Computed values

calcium scandium oxide in Fd-3m, cubic; HSE; calculated band gap: 5.57 eV
Zn2FeScO5 in P3m1, trigonal; r2SCAN+U; calculated band gap: 1.82 eV
As9F in P-3, trigonal; HSE; calculated band gap: 1.39 eV
YCuS2 in I-42d; HSE; calculated band gap: 2.41 eV
InTiWN2 in P3m1, trigonal, no spin; r²SCAN; calculated band gap: 0.00 eV
Ti2VSiP5 in C2/m, monoclinic; r2SCAN+rVV10; calculated band gap: 0.00 eV
AgBiTeSe in Pnma, orthorhombic; r2SCAN+rVV10; calculated band gap: 0.98 eV
Sr2SmMgN3 in P21; r²SCAN (remark: 4f levels left out); calculated band gap: 1.85 eV
MgW2O6 in Pmn2_1, orthorhombic; r2SCAN+U; calculated band gap: 0.83 eV
LiBa2TcO6 in Fm-3m, cubic; DD-r2SCANH with spin-orbit coupling; calculated band gap: 2.86 eV
Ca3WInAs5 in P63mc; r²SCAN; calculated band gap: 0.00 eV
BaCuNbS4 in I-4, tetragonal; HSE; calculated band gap: 2.66 eV
CsVWO6 in Ima2, orthorhombic; HSE; calculated band gap: 4.06 eV
NiPd4Cu3 in Im-3m, cubic; r²SCAN; calculated band gap: 0.00 eV
La3InO6 in P2_1/c, monoclinic; HSE; calculated band gap: 5.48 eV
BaHg3Sc2Ru2O12 in Pn-3, cubic; HSE; calculated band gap: 1.46 eV